DFT (PBEsol) predicts that GaInPSb [#160] (uniaxial [0001] strain of +1.6%, laterally clamped) has a lowest q = 0 optical phonon frequency ν_opt (minus sign if imaginary) of 49.11 cm-1.